Simulation summary

[r²SCAN] KHg4BiAs2 [P4mm] (remark: doubtful: the cell and its end members may not have kept one structure): ΔE_mix vs. P4/mmm KHg4Bi3 and P4/mmm KHg4As3 = 24.55 meV atom⁻¹